According to r2SCAN, U2PH2Se (space group P-3m1) has a NN U–H separation of 2.25 Å, a NN U–P separation of 2.89 Å and a NN H–Se separation of 2.97 Å.